baddeleyite-type hafnium dioxide, pair made of a Sn-for-Hf substitution and a vacant O site, at the O site with 3 Hf neighbors (average distance 2.08 Å), spin moment 0 μB in the +2 charge state and 1 μB in the +1 charge state, with the +1 charge state in a metastable structure | DD-r2SCAN (remark: one charge is never the lowest (negative U); such values missed their lab check) | emission FWHM at 0 K for electron capture in charge state +2: 0.50 eV
bare, unpassivated amorphous InGaZnO4, N atom (bonded to N, and to Zn of the surface) of intact adsorbed N2O, adsorbate coverage of 0.86 per nm² | PBEsol ΔSCF on r2SCAN+rVV10 geometries (remark: its lab check passed, but had no case like this; one small patch, and a learned potential made the glass; less sure, as electrons probably drifted into a level that the hole pulls down) | N 1s core-electron binding energy (CEBE) from the adsorbate-free substrate's vacuum level on a scale anchored to one measured line: 407.97 eV
α-quartz silicon(IV) oxide, pair made of an As-for-Si substitution and a vacant O site, charge 0, spin 1/2, about C1 symmetry, nucleus: As with 3 O at 1.77 to 1.78 Å, part of the defect, 2.93 Å from the atom with the most spin | PBEsol on HSE06 geometries | ⁷⁵As NQCC: -147 MHz | site spin magnetisation (Voronoi-cell integration): 0.178 electrons
MoOI3 on Mo(110) with 14.3 preadsorbed Si atoms per nm², surface cell area 1.12 nm² | r2SCAN+rVV10//rev-vdW-DF2 (remark: the same calculation in rev-vdW-DF2 missed its lab check on clean surfaces) | adsorption energy (negative values indicate binding): -3.50 eV
Ru(0001) surface, no adsorbates or surface termination groups, reaction Cl* + SiMe3* → SiMe3Cl (ligand's removal by a reducing agent's fragment; following SiMe3Cl → SiMe3* + Cl*; the grafted Si is bonded to three Ru of the surface), 1.01 nm² surface cell | transition-state theory on RPBE//r2SCAN+rVV10 (remark: not checked against measurements; a higher saddle may lie on the way; a lower path may exist; the products lie above the transition state) | log10 k (k in s⁻¹) at 100 °C: -5.0 | log10 k (k in s⁻¹) at 200 °C: -0.8 | log10 k (k in s⁻¹) at 300 °C: 1.9 | log10 k (k in s⁻¹) at 400 °C: 3.8
elemental silicon (Si), pair made of a substitutional Ga atom and an interstitial Li atom, lowest formation energy configuration for each q | r²SCAN | Ω_rel at q = 0: 8.5 Å3 | dE_f/dε for biaxial strain in the (001) plane, tension positive, q = 0: -65 meV/% | lowest slope of formation energy vs. tensile strain among defect orientations, uniaxial stress along [110], charge 0: -33 meV/% | dE_f/dε for uniaxial stress ∥ [110] (ε > 0 in tension, q = 0, max. over orientations): -28 meV/%
a single Sb adatom on bare tetragonal W2N(001), of the β-Mo2N type, unreacted with the surface | PBEsol (remark: the same calculation in r2SCAN+rVV10 missed its lab check; the surface is metastable, as it has a lower form) | Eb = E_slab + E_atom − E_slab+atom: 5.25 eV